DFT results

monoclinic GaAlO3 (C2/m) | r2SCAN+rVV10 | magnetization M: 0.00 μB/atom
AcPt (130) (Cmcm) | PBE | surface energy per unit area: 0.88 J/m^2
Pt/Ru(0001) at 300 °C and 5000 Pa | RPBE | lowest exchange energy Eex with the second layer: 0.93 eV | O + H reaction barrier: 0.73 eV | barrier to reaction between OH and H: 0.31 eV
CsAuF6 (R-3) | r²SCAN | computed electronic band gap: 2.90 eV
BaNiSi (Pnma), compare: structure | PBEsol | PBEsol equilibrium volume: 23.55 Å³/atom | E_form at the PBEsol level: -0.505 eV per atom
BAs doped to 10^19.4 cm⁻³ with beryllium, grown at 900 °C in 10^−3 bar of hydrogen with the anion chemical potential a fraction 0.5 of the way from the anion-poor to the anion-rich limit, and subsequently annealed at 575 °C | r2SCAN (remark: an upper limit) | log10 of the compensating charge concentration in cm⁻³: 12
KLiSi2O5 (P21) | r2SCAN+U, at the ground state's structure | estimated E_CBM − E_5d for Eu²⁺: 0.87 eV
Ta3S2 (Aem2) | r²SCAN | E_f: -0.88 eV per atom